First-principles data

Calculations on Sr2Cr2O5 in Pmmm (no spin) with LDA yield a volume per atom of 11.5 Å^3/atom.

With MS-PBEl, we obtain for MgN5Zr4 in #71 a near-Fermi-level density of states (DOS, window half-width ≈ 0.2 eV) of 0.234 states/eV per atom.

Calculations on Se6TaTi2 in #12 (under biaxial strain of -3.6% in the (001) plane, other dimensions fixed) with rVV10 yield a near-Fermi-level density of states (DOS, window half-width ≈ 0.2 eV) of 0.434 states/eV per atom, a strain energy per atom of 19.99 meV per atom and a mean biaxial stress (tension positive) of -4.241 GPa.

Calculations on BaSr4Y4 in I4/mmm with PBEsol yield a lowest optical-branch frequency at the BZ center (negative for an imaginary mode) of 59.96 cm⁻¹.

With PBEsol, we obtain for Hf2La4O in #139 a near-Fermi-level density of states (DOS, window half-width ≈ 0.2 eV) of 1.127 states/eV per atom.

Calculations on LuO7Ti2Y in #5 with LC-ωPBE yield a computed band gap of 11.09 eV.

With PBEsol, we obtain for Al2Mo2Ti in #127 an incompressibility of 177 GPa.

Calculations on Ni8AgIn3 in P-6m2 with PET-OMat-S (machine-learned potential) yield an E_form of 0.07 eV per atom.

With r2SCAN+D3(BJ), we obtain for C7H5Bi in Pc an effective mass of electrons of 0.82 m_e.

Calculations on Ac2MgO4 in #139 with PBEsol yield a computed band gap of 2.38 eV.

With HSE06, we obtain for BeSe2 in #58 a unit-cell parameter a of 4.865 Å, a lattice constant b of 5.883 Å, a c of 3.664 Å, a crystallographic density D_x of 5.287 g/cc, an average nearest-neighbor distance of 2.383 Å and a shortest Se nearest-neighbour distance of 2.358 Å.

Calculations on CoFe4Mn2Ni5 in #25 with PBEsol yield a total magnetic moment per atom of 1.23 μB/atom.

With r2SCAN+rVV10, we obtain for W2Se3Te in P-6m2 an E_form of -0.45 eV per atom.

With HSEsol+SOC, we obtain for Ag6CaGe2 in #123 (at the lattice parameters of CaAg6Sn2) a computed band gap of 0.00 eV.

Calculations on Bi3Ga4P in #215 (at the lattice parameters of Ga4AsBi3) with HSE06 yield a near-Fermi-level density of states (DOS, window half-width ≈ 0.2 eV) of 0.024 states/eV per atom.

With r2SCAN, we obtain for GeSSnTe in #123 (under 4 GPa pressure) a volume per atom of 24.6 Å^3/atom.

Calculations on As5Ba4Sn2 in #10 with AM05 yield a near-Fermi-level density of states (DOS, window half-width ≈ 0.4 eV) of 0.504 states/eV per atom.

Calculations on RbCrVCl6 in P-31c (+1% biaxial strain in the (0001) plane) with HSE06 yield a volume per atom of 28.9 Å^3/atom.

With OFR2, we obtain for Co3Ga in Pm-3m (+2% biaxial strain in the (001) plane) a volume per atom of 11.1 Å^3/atom.

With r2SCAN, we obtain for In4N3P in #8 (+1.6% isotropic strain within the (001) plane) a unit-cell parameter a of 12.20 Å, a lattice constant b of 7.506 Å, a c of 8.788 Å, a crystallographic density D_x of 6.087 g/cc, an average nearest-neighbor distance of 2.231 Å and a shortest P nearest-neighbour distance of 2.447 Å.

With HSE06, we obtain for Sr2Co2GeSi in P4mm (remark: doubtful: it includes the strain energy of another functional's geometry) an E_form of -0.26 eV per atom.

Calculations on BaCdPt in #129 with r2SCAN+rVV10 yield a computed band gap of 0.00 eV.

Calculations on Ru6Sn5P in Immm with HSE06 yield a near-Fermi-level density of states (DOS, window half-width ≈ 0.4 eV) of 0.360 states/eV per atom.

With r2SCAN, we obtain for Pb14SiSn in #160 a crystallographic density D_x of 7.895 g/cc, an average nearest-neighbor distance of 2.932 Å, a unit-cell parameter a of 4.826 Å, a c of 95.34 Å and a ⟨d_NN⟩ (Pb site, 4-fold coordination) of 2.977 Å.